First-principles data

r2SCAN+rVV10 predicts that B-substituted AlN in the layered hexagonal phase, kept flat, with B at 16.7% cation-site occupancy (wz (0001) in-plane lattice, ε∥ = +3%, 1 SQS, Al40B8N48) (remark: not checked against measurements) has an energy relative to the wurtzite film of 253.6 meV per formula unit.